{"compound": "Mg2Sn2As3P", "space_group": "C2, No. 5", "method": "hybrid DFT (HSE06)", "calculated band-gap energy [eV]": 1.43}
{"compound": "ZrNbSi", "space_group": "Pnma", "method": "DFT (r2SCAN)", "calculated band-gap energy [eV]": 0.00}